crystal, case, theory, remark, result
"free-standing HfO2 slab (parent phase: polar orthorhombic Pca21, orientation: (001), cation layers: 6)", "polar axis ∥ c, H2O coverage of 3 per 26 Å² cell on each face, face signs from as-cut P", r2SCAN on r2SCAN+rVV10 geometries, "the same calculation in r2SCAN+rVV10 missed its lab check; the film left that phase as it relaxed, and what it became depends on the search; rough, as the bare film leaves this phase", "energy change from the bare film (per H2O taken up, negative if favorable) -1.077 eV"
free-standing (110) slab of cubic (Fm-3m) ZrO2 with 8 cation layers, after adsorption of 3 H2O per 36 Å² on each of the two surfaces, r2SCAN on r2SCAN+rVV10 geometries, "the same calculation in r2SCAN+rVV10 missed its lab check; the film left that phase as it relaxed, and what it became depends on the search; rough, as the bare film leaves this phase", "energy change from the bare film (per H2O taken up, negative if favorable) -1.395 eV"
"free-standing Hf0.5Zr0.5O2 slab (parent phase: polar orthorhombic Pca21, orientation: (001), cation layers: 4)", "[001] polar axis, Hf and Zr on alternating atomic planes, adsorption of 2 H2O per face plus transfer of 1 H⁺ from the positive to the negative face in each 26 Å² cell", r2SCAN+rVV10, "not checked against measurements; rough, as the bare film leaves this phase", "energy change from the bare film (per cell, taking up H2O, negative if favorable) -6.556 eV"